First-principles data

Crystal & Space group & System & Theory & Remark & Result \\
\hline
dissociative electron ionisation of an isolated MoF$_3$Cl molecule giving neutral MoF$_2$Cl, F⁺ and 2 outgoing electrons & - & - & PBE0-D3(BJ)//ωB97X-D3(BJ) & not checked against measurements & 0 K thermochemical limit for the reaction 21.93 eV \\
self-trapped holes (a peroxide at charge +2) in amorphous Ga-Zn oxide (Ga:Zn = 5:1) & - & on atoms within a few Å of an O site at the top of the valence band, originally bonded to Ga at 1.88 Å, Ga at 1.91 Å, Zn at 1.92 Å, Fermi level at the conduction band minimum, against the perfect film & HISS & a learned potential made the glass; not checked against measurements, and a related check on crystals missed; a single hole may be bound too weakly; one site in one model & charged-state formation energy (q = +1) 3.60 eV \\
BH3 adsorbed on Ir(211) & - & - & r2SCAN+rVV10//rev-vdW-DF2 & the same calculation in rev-vdW-DF2 missed its lab check on binding energies; some starts fell apart, so it may be short-lived & adsorption free energy in the harmonic approximation at 200 °C and 10 Pa -1.67 eV; adsorption free energy in the harmonic approximation at 300 °C and 10 Pa -1.43 eV; adsorption free energy in the harmonic approximation at 400 °C and 10 Pa -1.19 eV \\
an adatom of Y on free-standing monolayer h-BN & - & - & r2SCAN+rVV10 & not checked against measurements & binding energy of the free neutral atom to the sheet (positive if bound) 0.67 eV \\
InGaZnO4 & P2/m & Fe on Ga's site, with its cations ordered, net spin 4 μB at charge +1 and 5 μB at charge 0 & r²SCAN & such barriers missed their lab check, and real ones can be far lower & classical electron-capture energy barrier from the crossing of the configuration-coordinate curves, initial charge +1 0.03 eV \\
aqueous oxidation of the Si-C bond of SiF3-CH3 (a cluster model of a low-k organosilicate) by HO2⁻ & - & 3 additional explicit water molecules, 1 M etchant, stepwise oxidation & ωB97M-V/SMD//B3LYP-D4 & this method missed its lab check; no saddle was found, so a constrained structure stands in for it; in ωB97M-V/SMD it lies below a neighboring minimum, so is no barrier from that side; a structure keeps a stray imaginary mode & activation free energy from the separated reactants to the first transition state (Si–O bond formation) at 25 °C 20.1 kJ/mol \\
the gas-phase dissociation Ta(NtBu)(OH)3⁻ → Ta(OH)3⁻ + NtBu & - & - & ωB97M-V//ωB97X-D3(BJ) & not checked against measurements; the ion is at best metastable & reaction energy for dissociation at 0 K 5.53 eV \\
amorphous SiO2 with 4.1 OH per nm², carrying the product of O-H* + Mo(cht)(CO)3 → O-Mo(CO)3(cht·H)* & - & H2 adsorbed, 1.45 nm² cell & rev-vdW-DF2//r2SCAN+rVV10 & not checked against measurements; one patch of a glass that a learned potential made; the slab has a lower form & adsorption energy for molecular (undissociated) adsorption, negative if favorable -0.14 eV \\
cubic In$_2$O$_3$ & - & As-for-In substitution, indium site of S$_6$ point symmetry, charge q = +2, scattering from mobile carriers omitted, [defect] = 1 × 10²⁶ m⁻³ & PBEsol (partly with r2SCAN force constants) + T-matrix and Boltzmann transport & the same calculation in r2SCAN missed its lab check on dopants that give free carriers & lattice thermal conductivity κ$_L$ at 300 K in the mass-only approximation for defect scattering 12.6 W/mK \\
gaseous Ru(allyl)Cl(CO)2 & - & name: (allyl)dicarbonylchlororuthenium & ωB97M-V//ωB97X-D3(BJ) & - & energy of the relaxed cation relative to the cation at the neutral geometry -0.66 eV; anion relaxation energy (E$_{relaxed}$ − E$_{neutral}$ geometry) -0.37 eV \\
gaseous TeS2 & - & name: tellurium disulfide & ωB97X-D3(BJ) & - & Te–S distance (center to ligand) 2.207 Å; θ_S-Te-S 111 degrees \\
Cu & Fm$\bar{3}$m & pulled along [111] under a steady isostatic pressure of 4 GPa, otherwise free to deform, stress and strain zeroed after pressurization & r²SCAN & past the first instability in r2SCAN & relative change in volume ΔV/V$_0$ under 22.5% tensile strain 14.9 %; relative change in volume ΔV/V$_0$ under 25% tensile strain 16.8 %; relative change in volume ΔV/V$_0$ under 27.5% tensile strain 18.8 %; relative change in volume ΔV/V$_0$ under 30% tensile strain 20.6 % \\